GaAlAs2 (space group Pca21); r2SCAN+rVV10; shear modulus: 46 GPa; Young's modulus: 114 GPa
Sr2LuNbO6 double perovskite, V_O^{×} defect, O-rich chemical potentials; DFT (r2SCAN); defect formation energy: 6.86 eV